Formula, Symmetry, Case, Theory, Remark, Result, experiment
"In-Ga-Zn oxide (amorphous, 2:1:2 metal atomic ratio)", -, "O atom (bonded to 2 In and 2 Zn; to 2 In and 1 Zn without the defect; 3.27 Å from the defect) at interstitial H (charge -1; as a hydroxyl; nearest metals Zn at 2.6 Å, Zn at 2.7 Å, In at 2.7 Å, Ga at 3.0 Å and Zn at 3.2 Å)", HSE06 on r2SCAN geometries, "such values missed their lab check; a learned potential made the glass; it may ionize in a larger cell; metals trap two of the electrons, and in HSE06 such forms are almost never as stable as charge +1; includes a lasting rearrangement of the glass", ¹⁷O C_Q 2.67 MHz, -
clean InAs(001)-(2×4)β2, -, "reaction Si2H6(g) → SiH3* + SiH3* (dissociative adsorption; SiH3 goes to the In atom and SiH3 to the As atom) at a threefold atom at the trench's edge and the dimer atom that it bears (bare In and bare As), surface cell area 2.96 nm²", r2SCAN+rVV10, the path's product lies well above the lowest, length of the newly formed Si-In bond in the product 2.76 Å; length of the newly formed Si-As bond in the product 2.34 Å, -
MgZn3Se4, P-43m, "Sn on Se's site, an ordered alloy", HSE06, a charge may not be stable, "E_ZPL (electron capture, initial charge +1) 1.48 eV; reorganisation energy λ for electron capture by a centre of charge +1 0.49 eV; average phonon energy ⟨ħω⟩ for electron trapping at a defect of charge +1 21 meV; lower bound on the HR factor for electron capture at charge +1 23.4; classical electron capture barrier for charge state +1 0.49 eV; peak emission energy Eem for electron capture at charge +1 (if radiative) 0.99 eV", -
Al2SbAs, "P-4m2, tetragonal", "Ru substituting for Al, chemically ordered alloy, elemental reservoirs (Δμi = 0 for all species)", HSE06, a hybrid suits this metal reservoir poorly; not checked against measurements, "formation energy ΔEf with the Fermi level at the center of the bandgap 2.16 eV; preferred defect charge q with the electron chemical potential at mid-gap 0.00 e; formation energy (charge +1, Fermi level at VBM) 1.78 eV; formation energy (charge 0, Fermi level at VBM) 2.16 eV; formation energy (charge -1, Fermi level at VBM) 3.21 eV", -
amorphous indium zinc oxide with an atomic In:Zn ratio of 1:2, -, "Zn atom (bonded to 4 O at 1.95 to 2.06 Å), pristine, quenched model 7", r2SCAN, such values missed their lab check; a learned potential made the glass, ⁶⁷Zn C_Q 17.8 MHz; η (EFG) 0.68, -
Mg3CdTe4, P-43m, "interstitial Cl, an ordered alloy", r2SCAN+rVV10, -, Bader charge on Cl for defect charge state q = -1 -0.96 e, -
"MFM capacitor at V = 0 (film: Pca21 Hf0.5Zr0.5O2 (001), both electrodes: Mo (110))", -, "8 cation planes thick, ordered alloy, bcc Mo strained to fit the film, abrupt single-domain model, polarization counted from cubic fluorite, with Al in place of the metal of the electrode's first plane at its top interface, polarized toward the top interface, planes counted from the interface that the polarization points away from", r2SCAN+rVV10, not checked against measurements, out-of-plane polar displacement of cations relative to anions in cation layer 2 0.23 Å; out-of-plane polar displacement of cations relative to anions in cation layer 3 0.25 Å; out-of-plane polar displacement of cations relative to anions in cation layer 4 0.25 Å; out-of-plane polar displacement of cations relative to anions in cation layer 5 0.25 Å; out-of-plane polar displacement of cations relative to anions in cation layer 6 0.24 Å; out-of-plane polar displacement of cations relative to anions in cation layer 7 0.24 Å, -
HfO2, "Pca2_1, orthorhombic", "Ta substituting for Hf paired with the H interstitial, charge -1, spin 1/2, about C1 symmetry, nucleus: O with 2 Hf at 2.05 to 2.11 Å, 1 Ta at 2.06 Å and 1 H at 2.28 Å, 2.06 Å from the atom with the most spin", DD-PBE0 on HSE06 geometries, the electron may be partly the host's own, isotropic hyperfine parameter a for ¹⁷O -2.05 MHz; anisotropic ¹⁷O hyperfine coupling constant b (A∥ = a + 2b) -6.11 MHz; eQV_zz/h at the ¹⁷O nucleus 2.77 MHz; spin density integrated over the atom's Voronoi cell 0.053 electrons, -
gaseous AlMe3(PH3), -, name: trimethyl(phosphine)aluminium, G0W0@ωB97X-D3(BJ)//ωB97X-D3(BJ), not checked against measurements, "binding energy of occupied level 8, counted from the highest, with levels of like energy grouped 22.2 eV", -
low-density amorphous InGaZnO4 (5.24 g/cm³), -, "Zn atom (neighbours O at 1.84, 1.90, 2.04 and 2.16 Å; nearest metal In at 3.00 Å; 3.02 Å from the defect) at interstitial H (charge +1; as a hydroxyl; nearest metals Zn at 2.5 Å, In at 2.7 Å, Zn at 3.0 Å, Zn at 3.1 Å and Ga at 3.4 Å)", HSE06 ΔSCF on r2SCAN geometries, "not checked against measurements; a learned potential made the glass; includes a lasting rearrangement of the glass; without the cell's charged background, about 0.2 eV higher per unit of positive charge", Zn 2p XPS binding energy shift vs. the mean over Zn atoms in the defect-free film -0.22 eV, -
"Si2Cl6* → 2 SiCl3* over the (111) face of C54-structured TiSi2, Si-terminated and bearing 8.8 CH3 per nm²", -, 1.36 nm² surface supercell, rev-vdW-DF2, "this method missed its lab check on clean surfaces' barriers; the surface itself rearranges; the layer rearranges into a higher form than its reference, and a lower one may exist; may include a further rebuilding of the surface; only an estimate, as no saddle converged; the clean surface's value is doubtful", difference in gas-referenced transition-state energy between the covered and clean surfaces (covered − clean) 3.58 eV, -
bixbyite In2O3, "Ia-3, cubic", "Ir substituting for In, charge +3, spin 3/2, on the In site with 6 O at a mean 2.18 Å, about S6 symmetry, nucleus: In with 6 O at 2.12 to 2.29 Å, 6.11 Å from the atom with the most spin, mean of 6 alike", r2SCAN on HSE06 geometries, -, CQ(¹¹⁵In) 175 MHz; spin density integrated over the atom's Voronoi cell 0.000 electrons, -
"bare WC(0001), ending in W", -, "ordered monolayer of the thiol C12H26S (R-SH → RS* + ½ H2, R = dodecyl), coverage 5.47 molecules nm⁻², 2 per surface cell", rev-vdW-DF2, this kind of calculation missed its lab check, "adlayer thickness from the outermost atom of the uncoated surface to that of the adsorbates, disregarding hydrogen 15.6 Å", -
the reaction HCHO* → HCO* + H* on Si/Ti-terminated Ti5Si3(0001), -, -, optB88-vdW//rev-vdW-DF2, not checked against measurements; the program warned about an electronic state, reaction energy with each species adsorbed separately -1.11 eV, -
clean Ir(111), -, "band of the rock of CH3 bonded to O (2 modes per cell) at the reacting site before the step OMe* + H* → MeOH (earlier: MeOH dissociates at a bond to H), 1.0 nm² supercell", r2SCAN+rVV10, such values missed their lab check in r2SCAN+rVV10, harmonic vibrational frequency (intensity-weighted average) 1134 cm-1; harmonic wavenumber after deuteration (H → D) 899 cm-1, -
an O vacancy with added H near the interface of amorphous SiO2 on β-Ga2O3(-201), -, 1.0 Å into the β-Ga2O3 from interface 1, HSE06, one site in one model; the passivant doesn't stay bonded at the defect; an unsure charge correction; its depth differs with its charge; not checked against measurements, binding energy (positive if bound) relative to interstitial H 5.9 Å into the amorphous SiO2 (Fermi level at the VBM of β-Ga2O3) 0.62 eV; binding energy (positive if bound) relative to interstitial H 5.9 Å into the amorphous SiO2 (Fermi level at mid-gap of β-Ga2O3) 0.62 eV, -
W(533), "Im-3m, cubic", unreconstructed (211) vicinal, LDA on rescaled PBEsol geometries, not checked against measurements, surface energy γ 4.0 J/m^2, W (Im-3m): mean surface energy 2.765 J/m²
baddeleyite (ZrO2), -, "C interstitial, overall spin moment 1 μB when the defect charge is +3, 0 μB when it is +2, metastable arrangement when it is +2", DD-r2SCAN, "one charge is never the lowest (negative U); the host also self-traps holes; such barriers missed their lab check, and real ones can be far lower", "height of the crossing point above the initial-state minimum in the configuration coordinate diagram, hole capture at q = +2 0.21 eV; Marcus-theory energy barrier to hole capture, initial charge +2 0.18 eV", -
w-AlN, -, "Sc substituting for Al paired with a native N interstitial, charge 0, spin 1/2, about Cs symmetry, nucleus: Sc with 6 N at 2.03 to 2.78 Å, part of the defect, 2.08 Å from the atom with the most spin", PBEsol on HSE06 geometries, transition-metal guests' couplings missed their lab check, isotropic ⁴⁵Sc hyperfine coupling constant A_iso -10.2 MHz; axial ⁴⁵Sc HFC parameter b (A∥ = A_iso + 2b) 0.66 MHz, -
unsupported (101) nanosheet comprising 8 cationic layers of orthorhombic Pbcn-Hf0.5Zr0.5O2, -, "Miller indices referred to a 4.9 × 5.7 × 5.2 Å cell, alternating Hf and Zr planes, clean surface", one-shot HSE06 on r2SCAN+rVV10 orbitals and geometries, not checked against measurements; it may have no barrier to the lower form; only metastable; the k-mesh can miss a band edge, ionisation potential referenced to the lower of the two faces' vacuum levels 7.58 eV; electron affinity referenced to the higher of the slab's two vacuum levels 2.07 eV; calculated VBM–CBM gap (counting any surface states) 5.6 eV, -
the reaction Ru(EtCp)(dmpd)* → Ru(CH3C(CH)CHC(CH2)CH3)(EtCp)* + H* on Ru(10-15) precovered with 5.9 CO per nm², -, "1.69 nm² cell, dmpd: 2,4-dimethylpentadienyl", harmonic transition-state theory on rev-vdW-DF2, "this method missed its lab check on clean surfaces' barriers; the barrier may be too high, as the path starts above the reactants' lowest state; any barrier to entering the layer is left out; may be too fast, as any rise to the separated fragments isn't counted", "log10 of the probability of reaction per impinging gas molecule at 300 °C, provided the layer does not block it 0.0", -
"tetragonal P42/nmc ZrO2 with Mg and Ta substituting 3.12% and 6.25% of the cations, respectively", -, "zero pressure, one Zr29Ta2MgO64 SQS", r2SCAN, the same calculation in r2SCAN+rVV10 missed its lab check, ΔE vs. Pca2_1 28.8 meV per formula unit, -
YAG (Y3Al5O12), -, Cl interstitial, r2SCAN, -, "closest chlorine–oxygen distance, charge state +3 1.64 Å", -
first transition state in the aqueous cleavage of the Si-O bond of Si(OSi(OH)3)(OH)2-OSi(OH)3 (a cluster model of SiO2) by water (helped by H3PO4), -, "3 further explicit waters, etchant at 1 mol/L, associative path; at this point: Si-O forms", ωB97M-V/SMD//B3LYP-D4, -, Si-O Wiberg bond order (bond to the leaving group) 0.70; intrinsic atomic orbital partial charge on the central silicon atom 1.92 e; IAO partial charge of the leaving oxygen atom -1.01 e; Si-O Wiberg bond order (forming bond) 0.21, -